Calculated properties

Ir1 Nb6 Rh1 in Pm3̄, no. 200 / vdW-DF2 (remark: doubtful: it includes the strain energy of another functional's geometry) / energy of mixing from Nb3Rh and Nb3Ir in the Pm-3n structure 0.391 meV/atom